rhombohedral Mg$_{2}$Pt$_{13}$Ag$_{5}$ (R3m, no. 160)
functional: r2SCAN
density: 16.59 g/cm³
energy above competing phases: 36 meV/atom
cohesive energy: 4.83 eV/atom
states at Fermi level: 0.75 per eV per atom

Te24O49 (P1)
functional: r2SCAN+rVV10
density: 5.82 g/cm³
energy above competing phases: 36 meV/atom
cohesive energy: 3.80 eV/atom

monoclinic Ba$_{2}$Sr$_{2}$Hf$_{3}$Nb$_{4}$O$_{15}$ (P2$_{1}$/c, no. 14)
functional: r2SCAN
density: 7.46 g/cm³
energy above competing phases: 10 meV/atom
cohesive energy: 6.88 eV/atom
states at Fermi level: 0.09 per eV per atom

triclinic Ba$_{4}$Mn$_{4}$VO$_{3}$(PO$_{4}$)(P$_{2}$O$_{7}$)$_{3}$ (P1, no. 1)
functional: r2SCAN+U
density: 4.17 g/cm³
energy above competing phases: 1 meV/atom

monoclinic SrCa$_{2}$O$_{3}$ (C2/m, no. 12)
functional: r2SCAN
density: 4.01 g/cm³
energy above competing phases: 28 meV/atom
cohesive energy: 5.52 eV/atom

trigonal Li$_{5}$Ga$_{2}$C$_{12}$ (P$\bar{3}$m1, no. 164)
functional: r2SCAN+rVV10
density: 2.69 g/cm³
energy above competing phases: 32 meV/atom
cohesive energy: 5.70 eV/atom
states at Fermi level: 0.18 per eV per atom

full-Heusler ScAu$_{2}$Al
functional: r2SCAN
density: 11.01 g/cm³
cohesive energy: 4.35 eV/atom
states at Fermi level: 0.442 per eV per atom

tetragonal Sc$_{9}$ThN$_{10}$ (P4/m, no. 83)
functional: r2SCAN
density: 5.31 g/cm³
energy above competing phases: 66 meV/atom
cohesive energy: 6.57 eV/atom
states at Fermi level: 0.11 per eV per atom

monoclinic ordered Sn$_{0.5}$Ge$_{0.5}$Te (P2$_{1}$/c, no. 14)
functional: r2SCAN
density: 5.83 g/cm³
energy above competing phases: 40 meV/atom
cohesive energy: 3.05 eV/atom

monoclinic Sr$_{8}$Bi$_{3}$SbTe$_{2}$ (C2, no. 5)
functional: r2SCAN+rVV10
density: 5.62 g/cm³
energy above competing phases: -8 meV/atom
cohesive energy: 3.65 eV/atom

monoclinic Na$_{2}$Si$_{2}$O$_{5}$ (P2$_{1}$/c, no. 14)
functional: r2SCAN
density: 2.49 g/cm³
energy above competing phases: 6 meV/atom
cohesive energy: 5.58 eV/atom
lab value: density 2.567 g/cm³ (β, X-ray density, X-ray diffraction)

K2Ag8MnAl5F28 (P2)
functional: r2SCAN+rVV10
density: 4.94 g/cm³
energy above competing phases: 25 meV/atom
cohesive energy: 4.45 eV/atom

rhombohedral MoB$_{6}$O$_{12}$ (R$\bar{3}$, no. 148)
functional: r2SCAN+rVV10
density: 2.48 g/cm³
cohesive energy: 6.48 eV/atom

monoclinic Be$_{49}$C$_{17}$N$_{10}$ (Cm, no. 8)
functional: r2SCAN
density: 2.54 g/cm³
energy above competing phases: 50 meV/atom
cohesive energy: 5.33 eV/atom

trigonal In$_{2}$Hf$_{7}$N$_{8}$ (P$\bar{3}$m1, no. 164)
functional: r2SCAN
density: 11.49 g/cm³
energy above competing phases: 71 meV/atom
cohesive energy: 6.77 eV/atom
states at Fermi level: 0.26 per eV per atom

ScTa5O14 (C2)
functional: r2SCAN
density: 8.10 g/cm³
energy above competing phases: 34 meV/atom
cohesive energy: 7.35 eV/atom